According to SCAN+rVV10, Al₃B₅N₅As₃ in P3m1 has a formation enthalpy of -0.2 eV atom⁻¹.

According to DFT (r2SCAN), Hf3TiO8 in Pmmm (at 1.5 GPa) has a computed minimum direct band gap of 2.087 eV.

At the DFT (r2SCAN) level, CaCd₂AsSb in P3m1 shows a C33 of 79.62 GPa, a C44 of 22.34 GPa, a Hill-averaged Poisson ratio of 0.272, a polycrystalline longitudinal sound velocity of 3.829 km s⁻¹, a speed of sound (shear waves, polycrystal) of 2.143 km s⁻¹ and an elastic Debye temperature θD of 237.7 K.

As measured, unstrained Ga2O3 (α, corundum, R-3c) has a band gap of 5.1 eV. At the SCAN level, alpha-Ga2O3 in R-3c (+6.75% shear strain between [11-20] and [1-100]) shows a computed band gap of 3.2 eV.